DFT results

compound & space group & system & functional & remark & result \\
\hline
monoclinic C6H14O5 & #5 & at 4.5 GPa & r2SCAN+D3(BJ) & - & longest H–X distance (X = first-shell neighbor) 1.099 angstrom; ΔV/V -14.17 % \\
orthorhombic intermetallic Ir2PtMn & #47 & - & hybrid DFT (HSE06) & - & calculated E_gap 0.0 eV \\
triclinic Al4BrClI2S4 & #1 & - & r2SCAN+D3(BJ) & doubtful & hole effective mass (harmonic mean over directions) 0.724 m₀ \\
monoclinic Cr2Se2Te2Ti & #8 & -0.5% uniaxial strain along [100] & PET-OMat-S (machine-learned potential) & - & volume 22 Å³/atom \\
Ca2AlGaSn2H2 & P3m1 & - & MACE-MPA-0 (machine-learned potential) & - & lowest Γ-point phonon frequency excluding acoustic modes (imaginary reported as negative) 42.03 cm^-1 \\
orthorhombic barium strontium hafnium sulfide BaSrHfS4 & #65 & +1% biaxial strain in the (001) plane & BLYP & doubtful & hole effective mass (harmonic mean over directions) 0.883 m₀ \\
tetragonal carbon diselenide & #136 & at 0.5 GPa & TM & - & calculated E_gap 2.1 eV \\
Ti3Se4 & C2/m & at 4 GPa & MACE-MPA-0 (machine-learned potential) & - & volume 19 Å³/atom \\